Simulation summary

Q: What does r²SCAN give for KGaW6Te6 (No. 174)?
A: The theoretical energy band gap is 0.00 eV.

Task: estimate the HSE result for BiMg2AlMo6O24 (No. 7).
Answer: theoretical energy band gap 3.12 eV

Q: What does HSEsol give for Mg7Be15In2Te24 (No. 1)?
A: The theoretical energy band gap is 0.86 eV.

Task: estimate the HSE result for Zn2Pt3O8 (P4332).
Answer: theoretical energy band gap 2.48 eV

Q: What does evGW0 give for WSi2N4 (R3m)?
A: The theoretical energy band gap is 3.18 eV.

Q: What does HSE06+D3 give for PbHg2S2O6F8 (No. 147)?
A: The theoretical energy band gap is 3.27 eV.

Task: estimate the HSE06 with spin-orbit coupling result for InGa3Sb4 (P-43m).
Answer: theoretical energy band gap 0.28 eV
In experiments on Ga0.75In0.25Sb (alloy, F-43m), the band gap is 0.5 eV (polycrystal, 300 K, electrical and optical).

Q: What does r²SCAN give for TiO2 (C2/m)?
A: The theoretical energy band gap is 2.94 eV.
Experimentally, TiO2 (anatase, I41/amd) has a band gap of 3.2 eV (bulk).